DFT results

With HSE06@PBE, we obtain for Sr$_{2}$ZrHfO$_{6}$ (space group Amm2, #38) (at 4 GPa) a theoretical energy band gap of 5.41 eV.
Calculations on Nb7WCN5 (space group Amm2) with LDA yield a theoretical energy band gap of 0.00 eV.
With PBEsol, we obtain for Sr$_{2}$ZrTiO$_{6}$ (space group Pmm2, #25) a theoretical energy band gap of 2.43 eV.
Calculations on Ca4SnBi (space group P4mm) with PBE yield a theoretical energy band gap of 0.00 eV.
Calculations on Li$_{4}$SrSe$_{2}$I$_{2}$ (space group P4/mmm, #123) with PBE+D3(BJ)+SOC yield a theoretical energy band gap of 1.97 eV.
Calculations on ZrS$_{3}$ (space group P2$_{1}$/m, #11) with LDA yield a theoretical energy band gap of 0.88 eV. Experimentally, it has an optical gap of 2.17 eV (monoclinic, single crystal, optical transmission).
With LDA, we obtain for K3BiNb2O9 (space group P4mm) a theoretical energy band gap of 0.00 eV.
Calculations on NbMoS$_{3}$Se (space group P3m1, #156) (at 0.5 GPa) with r2SCAN+D3(BJ) yield a theoretical energy band gap of 0.00 eV.
With LAK, we obtain for a 2D slab of InSbSTe$_{2}$ a theoretical energy band gap of 0.81 eV.
With rev-vdW-DF2, we obtain for InSb (+1.2% uniaxial strain along [111]) a theoretical energy band gap of 0.00 eV. Experimentally, unstrained InSb (zincblende, F-43m) has a band gap of 0.18 eV (298 K).
Calculations on Zr2Nb3N5 (space group R-3m) (at 4.5 GPa) with LDA yield a theoretical energy band gap of 0.00 eV.
With r2SCAN, we obtain for CaPbPt$_{3}$O$_{8}$ (space group R3m, #160) (+3% uniaxial strain along [11-20]) a theoretical energy band gap of 0.45 eV.